Calculated properties

Compound & Space group & Case & Method & Remark & Result \\
\hline
TiWRu4Al2 & P4/mmm & - & DFT-r2SCAN & - & density of states within about 0.2 eV of the Fermi level 0.065 states/eV per atom \\
rhombohedral TlIrS2 & R-3m, #166 & - & DFT-r2SCAN & - & density of states within about 0.2 eV of the Fermi level 0.128 states/eV per atom \\
tetragonal Mg3Ag2In & P4/mmm, #123 & - & DFT-HSE06 & doubtful: it relaxed to a cell whose proportions differ from the given one's by over 8% & density of states within about 0.2 eV of the Fermi level 0.276 states/eV per atom \\
C15 Laves phase BaPt2 & - & - & r2SCAN+rVV10 & - & density of states within about 0.2 eV of the Fermi level 0.508 states/eV per atom \\
tetragonal MgYZn2In & I-4m2, #119 & - & AM05 & - & density of states within about 0.2 eV of the Fermi level 0.506 states/eV per atom \\
tetragonal YScSi & P4/nmm, #129 & - & DFT (LDA) & - & density of states within about 0.2 eV of the Fermi level 1.284 states/eV per atom \\
cubic RuCu3 & Pm-3m, #221 & - & WC & doubtful & density of states within about 0.2 eV of the Fermi level 0.938 states/eV per atom; mean Fermi velocity 2.683 10⁵ m/s \\
tetragonal TiVAl2 & P4/mmm, #123 & - & DFT-r2SCAN & - & density of states within about 0.2 eV of the Fermi level 0.623 states/eV per atom; mean Fermi velocity 3.568 10⁵ m/s; Drude plasma energy (mean over directions) 4.504 eV; Drude plasma energy (in the basal plane) 4.378 eV; Drude plasma energy (along c) 4.747 eV; resistivity times mean free path, ρλ (mean over directions) 11.09 10⁻¹⁶ Ω m² \\
tetragonal HfZrRu2Bi2 & P-4m2, #115 & lattice fixed to that of HfZrRu2Sb2 & DFT-HSE06 & - & density of states within about 0.2 eV of the Fermi level 0.944 states/eV per atom \\
hexagonal yttrium dialuminide (YAl2) & P6/mmm, #191 & - & WC & doubtful & density of states within about 0.2 eV of the Fermi level 0.376 states/eV per atom \\
cubic TaFeIrAl & F-43m, #216 & - & DFT-r2SCAN & - & density of states within about 0.2 eV of the Fermi level 0.314 states/eV per atom; mean Fermi velocity 3.874 10⁵ m/s; spin polarisation near the Fermi level 93.49 %; largest spin moment on one atom 1.352 μB \\
monoclinic TiTa2VC2 & Pm, #6 & - & DFT-r2SCAN & - & density of states within about 0.2 eV of the Fermi level 0.366 states/eV per atom; Drude plasma energy (mean over directions) 3.335 eV; resistivity times mean free path, ρλ (mean over directions) 18.22 10⁻¹⁶ Ω m² \\
Mg5PdSn & P4/mmm & - & HISS & - & density of states within about 0.2 eV of the Fermi level 0.240 states/eV per atom \\
tetragonal Zr2VZn & P4/mmm, #123 & lattice fixed to that of Ti2VZn & rVV10 & - & density of states within about 0.2 eV of the Fermi level 1.065 states/eV per atom; mean Fermi velocity 3.178 10⁵ m/s \\
tetragonal V2Ir3Ga & P4/mmm, #123 & - & LDA (VWN) & - & density of states within about 0.2 eV of the Fermi level 0.811 states/eV per atom \\
Ta3Pd2 & I4/mmm & +2% biaxial strain in the (001) plane & DFT-PBEsol & - & density of states within about 0.2 eV of the Fermi level 0.738 states/eV per atom; mean in-plane stress, positive in tension 5.784 GPa \\